r²SCAN+rVV10 predicts that GeSiSe3 (C2/m) has a mean Bader charge on germanium atoms of 0.70 e, a mean Bader charge on silicon atoms of 2.13 e and a mean Bader charge on selenium atoms of -0.94 e.

r2SCAN predicts that CeThO4 (P4/mmm) has an ab-plane effective electron mass of 5.9 m₀ and an electron mass parallel to the c-axis of 6.8 m₀.